| Compound | System | Functional | Remark | Result |
|---|---|---|---|---|
| amorphous Ga2O3 | Ga atom (bonded to 5 O; 3.02 Å from the defect) at interstitial H (charge +1; as a hydroxyl; nearest metals Ga at 2.3 Å, Ga at 2.4 Å, Ga at 2.4 Å, Ga at 2.8 Å and Ga at 3.0 Å) | r2SCAN | not checked against measurements; a learned potential made the glass; without the cell's charged background, about 0.2 eV higher per unit of positive charge; with the core hole its sign may differ | initial-state contribution to the Ga 1s binding energy shift from the average over Ga atoms in the defect-free film 0.02 eV; initial-state chemical shift of the Ga 1s XPS binding energy from the same atom's defect-free value 0.17 eV |
| clean Ru(10-10) | reaction MoO2Cl2 → MoO2Cl* + Cl*, surface cell area 0.92 nm², p = 10 Pa | transition-state theory on optB88-vdW//r²SCAN+rVV10 | r2SCAN+rVV10 missed its lab check on sticking probabilities; its electronic state is in doubt; no saddle was found; r2SCAN+rVV10's magnetism here may be an artefact; the path is probably at a poor site; the product can fall back, so it assumes a further step that takes 1 s | log10 of the site-normalized net reaction rate in s⁻¹ at 150 °C, with competing channels neglected -4.2; log10 of the site-normalized net reaction rate in s⁻¹ at 250 °C, with competing channels neglected -3.3; log10 of the site-normalized net reaction rate in s⁻¹ at 350 °C, with competing channels neglected -2.7; log10 of the site-normalized net reaction rate in s⁻¹ at 450 °C, with competing channels neglected -2.3 |
| bare cubic TaN(100), distorted | reaction BuPO3H2 → O2P(OH)Bu* + H* (by O-H scission, on the surface's metal atoms; BuPO3H2 = butylphosphonic acid), in-plane cell area 1.54 nm² | RPBE//r²SCAN+rVV10 | r2SCAN+rVV10 missed its lab check on barriers; a structure isn't fully relaxed; its electronic state is in doubt; the ideal slab's distortion is peculiar to this cell | E_TS − E(separated reactants) 0.15 eV |
| amorphous In-Ga-Zn oxide (In:Ga:Zn = 3:2:1) | O atom (bonded to 1 In, 1 Ga and 1 Zn at 1.82 to 2.07 Å), defect-free, quenched sample 2 | r²SCAN with semicore states | such values missed their lab check; a learned potential made the glass | ¹⁷O C_Q 3.73 MHz |